First-principles data

Calculations on F6LaNaRb2 (space group I4/m, No. 87) with r2SCAN (remark: doubtful: it includes the strain energy of another functional's geometry) yield a formation enthalpy of -3.54 eV/atom. With r2SCAN+SOC, we obtain for Ca2Ga4Ge4LaY (space group C2/m, No. 12) (remark: doubtful: it includes the strain energy of another functional's geometry) a formation enthalpy of -0.67 eV/atom.